First-principles data

compound; symmetry; case; functional; remark; ω_max(Γ) [1/cm]
HgTe₂Zn; No. 115; -2.25% uniaxial strain along [110]; PBE+D4; without LO-TO splitting; 146